Computed values

r2SCAN+rVV10 gives RbCdAuS2 (Pcca) an ω_max of 350 cm^-1, a DOS-weighted average phonon frequency ωav of 140 cm^-1, a ΘD from the first moment of the phonon DOS of 268 K, a widest phononic band gap of 69 cm^-1, a vibrational zero-point energy of 26.0 meV/atom and a cV(298 K) of 0.257 kJ/(kg K).